{"compound": "Li2Sn3GeTe6", "space_group": "C2/m", "method": "TASK", "DOS within ~0.4 eV of E_F [states/eV per atom]": 0.323}
{"compound": "cubic Pt7Zr4Ge6", "space_group": "Im-3m", "system": "under 2.5 GPa pressure", "method": "PBEsol", "DOS within ~0.4 eV of E_F [states/eV per atom]": 0.724}
{"compound": "monoclinic CoAl7MoNb2", "space_group": "Cm", "method": "vdW-DF2", "DOS within ~0.4 eV of E_F [states/eV per atom]": 0.500}
{"compound": "monoclinic Ti10B5CSi4", "space_group": "Pm", "method": "r2SCAN", "DOS within ~0.4 eV of E_F [states/eV per atom]": 0.438}
{"compound": "orthorhombic Cr4TiHf", "space_group": "Pmma", "system": "-4.5% [100] uniaxial strain, lateral dimensions fixed", "method": "HSE06", "DOS within ~0.4 eV of E_F [states/eV per atom]": 0.430, "elastic strain energy [meV/atom]": 30.40, "uniaxial tensile stress (negative in compression) [GPa]": -16.06}
{"compound": "cubic PbCo4Fe8Ge3", "space_group": "P-43m", "method": "HISS", "DOS within ~0.4 eV of E_F [states/eV per atom]": 0.284, "near-E_F spin polarization [%]": -34.95, "largest on-site spin moment [μB]": 3.284}
{"compound": "monoclinic Zn7SnSe4Te4", "space_group": "Pm", "method": "rev-vdW-DF2", "DOS within ~0.4 eV of E_F [states/eV per atom]": 0.213}
{"compound": "Zr4HfAlN6", "space_group": "C2/m", "system": "-1% biaxial strain in the (001) plane", "method": "MVS", "DOS within ~0.4 eV of E_F [states/eV per atom]": 0.250}